{"compound": "Fe3Ni3PdPt", "space_group": "P4mm", "method": "r²SCAN", "density of states within about 0.4 eV of the Fermi level [states/eV per atom]": 0.729, "spin polarisation near the Fermi level [%]": -61.93, "largest spin moment on one atom [μB]": 3.263}
{"compound": "Al6TiW", "space_group": "C2/m", "system": "neutral vacant aluminum site (next to 8 Al, 3 Ti and 1 W), 24 atoms per supercell", "method": "LAK", "density of states within about 0.4 eV of the Fermi level [states/eV per atom]": 0.354}
{"compound": "Cu2Al3", "space_group": "P-3m1", "system": "Ge substituting for Cu, 1 in 12", "method": "r2SCAN+SOC", "density of states within about 0.4 eV of the Fermi level [states/eV per atom]": 0.251}
{"compound": "GaHf2N", "space_group": "P63/mmc", "system": "neutral interstitial gallium, 32 atoms per supercell", "method": "HSE", "density of states within about 0.4 eV of the Fermi level [states/eV per atom]": 0.259}
{"compound": "A15 Mo3Al", "space_group": "Pm-3n", "system": "In substituting for Al, 1 in 8", "method": "mBEEF", "density of states within about 0.4 eV of the Fermi level [states/eV per atom]": 0.450}
{"compound": "Ta2V3Rh", "space_group": "P63/mmc", "method": "HISS", "density of states within about 0.4 eV of the Fermi level [states/eV per atom]": 0.612}
{"compound": "Mg2NiCu3", "space_group": "R-3m", "system": "Al substituting for Mg, 1 in 8", "method": "HSE", "density of states within about 0.4 eV of the Fermi level [states/eV per atom]": 0.271}
{"compound": "RuSn2", "space_group": "I4/mcm", "system": "manganese substitutional on ruthenium, 1 in every 8 substituted", "method": "r2SCAN+rVV10", "density of states within about 0.4 eV of the Fermi level [states/eV per atom]": 0.535, "spin polarisation near the Fermi level [%]": -10.57, "net spin moment of the cell [μB]": 4.51, "largest spin moment on one atom [μB]": 3.931}
{"compound": "Mo2Se6Ti", "space_group": "P3m1", "system": "antimony substitutional on selenium (site 6 of 6), 1 in every 24 substituted", "method": "HSE", "density of states within about 0.4 eV of the Fermi level [states/eV per atom]": 0.220}
{"compound": "In6Pd4Sr", "space_group": "I-42m", "system": "zinc substitutional on palladium, 1 in every 12 substituted", "method": "GGA-PBEsol", "density of states within about 0.4 eV of the Fermi level [states/eV per atom]": 0.404}
{"compound": "MoN5TaW3", "space_group": "P3m1", "method": "GGA-PBEsol", "density of states within about 0.4 eV of the Fermi level [states/eV per atom]": 0.447}
{"compound": "Hf2TaSn2Se10", "space_group": "C2/m", "method": "GGA-PBEsol", "density of states within about 0.4 eV of the Fermi level [states/eV per atom]": 0.240}